Calculated properties

1. GaSb(110) surface without adsorbates, reaction GeH4(g) → GeH3* + H* (dissociative adsorption; GeH3 goes to the Ga atom and H to the Sb atom) at two bonded surface atoms (bare Ga and bare Sb), 1.58 nm² simulation cell: r2SCAN+rVV10 length of the new Ge-Ga bond in the product 2.43 Å, length of the new H-Sb bond in the product 1.78 Å